First-principles data

According to r²SCAN ΔSCF on r²SCAN+rVV10 geometries, a surface Ga atom (bonded to 3 O, and to C of the adsorbate; 1.8 Å below the adsorbate-free surface's top heavy atom) beside intact adsorbed C2H4 on bare amorphous InGaZnO4 (coverage 0.86 per nm²) (remark: its lab check passed, but had no case like this; one small patch, and a learned potential made the glass; a bond of the surface opens) has a Ga 2p3/2 CLS relative to the substrate component of -0.32 eV, a Ga 2p3/2 XPS shift due to initial-state effects, measured from the substrate's own peak of -0.33 eV and a core-hole screening contribution to the Ga 2p3/2 BE shift relative to the substrate signal of 0.01 eV.